When gaseous [AlH2Cl]2 is calculated with PBE0-D3(BJ), the intramolecular distance between the two central atoms is 2.817 Å.